RhPtSi (F$\bar{4}$3m, no. 216), Zn-for-Pt substitution, 1 in 8
functional: PBEsol
ΔE$_{sub}$: 1.00 eV

Hf3Ta2Ga3 (P-31m)
functional: TM
mean density of states in a window of roughly ±0.4 eV centred on E$_{F}$: 0.540 states/eV per atom

Hg$_{2}$Zn$_{3}$S$_{4}$Se (Cm, no. 8), (0 1 0) facet, 5.9 Å film
functional: HISS
E$_{vac}$ − E$_{CBM}$: 3.77 eV

SrPb2Ti3O9 (Pm), neutral O vacancy (site 6 of 9), 30-atom cell, from the pure elements
functional: r2SCAN+rVV10
formation energy: 5.51 eV

Ca$_{2}$GeP$_{2}$ (Cmc2$_{1}$, no. 36), (1 0 0) facet, 3.8 Å film
functional: r2SCAN+D3(BJ)
valence band maximum below the vacuum level: 2.88 eV

CsMgInAs$_{2}$ (C2/m, no. 12), (0 1 0) facet, 8.8 Å film
functional: MS0
remark: doubtful: it includes the strain energy of another functional's geometry
surface energy γ: 0.45 J/m^2

KYGeS4 (P21, #4), neutral v_S defect (site 1 of 4), 28-site supercell, all Δμ = 0 relative to the elemental phases
functional: HSE06
remark: doubtful: it includes the strain energy of another functional's geometry
formation energy: 1.86 eV

Co$_{2}$FeSi (Fm$\bar{3}$m, no. 225), Rh-for-Si substitution, 1 in 8
functional: HISS
spin polarization near the Fermi level: 35.68 %
maximum spin magnetic moment on a single atom: 3.385 μ_B

Mg$_{5}$Pd$_{6}$Sn (P2/m, no. 10)
functional: PBEsol
mean density of states in a window of roughly ±0.4 eV centred on E$_{F}$: 0.386 states/eV per atom

Al$_{5}$P$_{4}$As (Cm, no. 8), neutral F interstitial, 50-atom cell
functional: r2SCAN
calculated max. energy gap near E$_{F}$: 1.823 eV
calculated HOMO-LUMO gap: 0.000 eV

Y2ZnGa3 (P3m1), neutral Y vacancy (site 1 of 2), 24-atom cell, from the pure elements
functional: LDA
remark: doubtful: it includes the strain energy of another functional's geometry
formation energy: 2.94 eV

TaMo$_{8}$ (I4/mmm, no. 139)
functional: r2SCAN
formation enthalpy: -0.06 eV per atom

Mg$_{14}$ZnGa (P$\bar{6}$m2, no. 187), neutral H interstitial, 48-atom cell, from the pure elements
functional: PET-OMat-S (machine-learned potential)
formation energy: 0.29 eV

In$_{4}$Al$_{4}$As$_{5}$Sb$_{3}$ (Cm, no. 8), P-for-As substitution (site 3 of 5), 1 in 10
functional: r2SCAN
ΔE$_{sub}$: 0.00 eV

FeIrPt6 (I4/mmm, No. 139)
functional: PBEsol
lowest zone-center optical phonon frequency (negative if imaginary): 85.08 cm^-1

ZrSnS$_{4}$ (Pmn2$_{1}$, no. 31), 2D slab, 2 layers
functional: HLE17
valence band maximum below the vacuum level: 8.24 eV